formula & space group & method & result \\
\hline
ordered CdTe$_{0.5}$Se$_{0.5}$ & R3m, no. 160 & HSE06+SOC & Seebeck coefficient S$_{a}$ of the undoped material at 600 K -248 uV/K; Seebeck coefficient S$_{a}$ of the undoped material at 900 K -191 uV/K; Seebeck tensor component S$_{cc}$ at 600 K without doping -694 uV/K; Seebeck tensor component S$_{cc}$ at 900 K without doping -490 uV/K \\
Ba$_{2}$MgP$_{2}$ & Cmc2$_{1}$, no. 36 & r2SCAN+rVV10 and r2SCAN & vibrational frequency with the highest IR intensity 288 1/cm; I$_{IR}$ of the strongest band 496 km/mol; total infrared intensity 2675 km/mol; highest polar LO phonon frequency 335 1/cm \\
K2NiF4-type F$_{4}$K$_{2}$Mg & - & DFT-r2SCAN & K RMS displacement per axis at 0 K 0.058 Å; Mg RMS displacement per axis at 0 K 0.049 Å; F RMS displacement per axis at 0 K 0.066 Å \\
D023 MnPd3 & I4/mmm & DFT-r2SCAN & per cent change in a-axis length for a unit-cell volume change of 1 per cent 0.32; axial strain ε$_{c}$ (%) at a volume strain of 1% 0.36 \\